compound  case  theory  remark  energy relative to AbA BcB stacking [meV per unit cell]
a bilayer of WSSe (Se-W-S from the bottom) on WSSe (S-W-Se from the bottom) in AbA AbA stacking  at +4% biaxial strain, sites lettered from the bottom, anions in capitals  HSE06-D3(BJ) on r²SCAN+rVV10 geometries  not checked against measurements; sensitive to the layer spacing, which this method didn't relax  139.82